First-principles data

IGZO (InGaZnO4) [#10], V_Zn-V_O complex, Ga/Zn row ordering, q = 0, O site with 2 × Ga at 1.88–2.15 Å and 2 × Zn at 1.97 Å
functional: DFT-r2SCAN
Bader charge of Zn (one atom 4.1 Å from the defect's centre): 1.33 e
Bader charge of O (mean over 2 atoms 4.2 Å from the defect's centre): -1.30 e

hydroxylated w-ZnO(0001) with a bridging OH coverage of 5.6 nm⁻², surface Zn atom (bonded to 3 O, and to Cl of the adsorbate; 1.3 Å below the adsorbate-free surface's top heavy atom) beside intact adsorbed MoO2Cl2, at a coverage of 0.92/nm²
functional: r2SCAN on r2SCAN+rVV10 geometries
remark: the slab has an unscreened polarization field; partly dissociated, with a bond stretched by over 18%; a bond of the surface opens
Bader charge of Zn (ground state): 1.25 e
Bader charge of Zn (with the core hole, counting its charge): 1.83 e

amorphous Al2O3 bearing 7.2 OH groups per square nanometer, Zn atom (in C2H5Zn; bonded to C, and to 3 O of the surface) of reacted ZnEt2 (split into C2H5Zn (on O) and C2H5 (on Al)), at a coverage of 0.45/nm²
functional: r2SCAN on r2SCAN+rVV10 geometries
remark: one small patch, and a learned potential made the glass; the surface is metastable, as it has a lower form; other products may be lower
Bader charge of Zn (ground state): 1.08 e
Bader charge of Zn (with the core hole, counting its charge): 1.66 e
adsorbate's gain of Bader electrons with the core hole (which overstates the charge transfer): 0.22

bare zinc-blende ZnS(110), surface Zn atom (bonded to 3 S; 0.5 Å below the surface's top heavy atom; one of 6 alike)
functional: r2SCAN on r2SCAN+rVV10 geometries
Bader charge of Zn (ground state): 0.90 e
Bader charge of Zn (with the core hole, counting its charge): 1.38 e

a-SiO2 of ordinary density, built by bond switching, containing one interstitial Zn atom, in the +1 charge state, mean over the most stable site of each cell
functional: DFT-r2SCAN
remark: the glass is a bond-switching model
Bader charge of Zn: 0.81 e
net spin moment: 1 μB

single Zn impurity atom in glassy SiO2 with 1 OH group to 6 Si, in the 0 charge state, mean over the most stable site of each cell
functional: DFT-r2SCAN
remark: the glass is a bond-switching model
Bader charge of Zn: 1.01 e
net spin moment: 0 μB

one zinc atom on an unsupported, defect-free monolayer of 1H-NbS2, relaxed adsorption geometry
functional: rev-vdW-DF2
Bader charge of Zn: 0.81 e
Hirshfeld moment of Zn: 0.00 μB
net spin moment: 0 μB
shortest Zn-S distance: 2.30 Å
shortest Zn-Nb distance: 2.85 Å

Pt [Fm-3m], Zn on Pt's site at the top of the slip by 1/6[11-2] on (111)
functional: DFT-r2SCAN
Bader charge of Zn (on the site nearest the fault plane): 0.80 e
distance from Zn to its nearest atom (on the site nearest the fault plane): 2.731 Å
Bader charge of Zn (far from the fault): 0.81 e
distance from Zn to its nearest atom (far from the fault): 2.746 Å
relaxation volume (far from the fault): -2.0 Å³

one Zn atom on free-standing monolayer 1H-MoSe2 with one Mo vacancy, where it lands
functional: r2SCAN+rVV10
Bader charge of Zn: 0.82 e
Hirshfeld moment of Zn: 0.05 μB
net spin moment: 2 μB
shortest Zn-Se distance: 2.47 Å

indium arsenide (InAs) [#216], Zn_In at the (111) CTB, ortho-twin, in the -1 charge state
functional: DFT-r2SCAN
Bader charge of Zn (on the site nearest the fault plane): 0.62 e
distance from Zn to its nearest atom (on the site nearest the fault plane): 2.489 Å
Bader charge of Zn (far from the fault): 0.61 e
distance from Zn to its nearest atom (far from the fault): 2.486 Å

one zinc atom on free-standing graphene with a six-atom hole (one ring) whose 6 rim atoms are replaced by oxygen, relaxed adsorption geometry
functional: r2SCAN+rVV10
Bader charge of Zn: 0.04 e
Hirshfeld moment of Zn: 0.00 μB
net spin moment: 0 μB
shortest Zn-O distance: 3.51 Å

Zn substituted at the Ta position in non-crystalline Ta50Si20N30, site average
functional: DFT-r2SCAN
remark: a learned potential made the glass
Bader charge of Zn: 0.37 e
Bader volume of Zn: 12.7 Å³
magnetic moment of Zn: 0.0 μB
distance from Zn to its nearest atom: 2.11 Å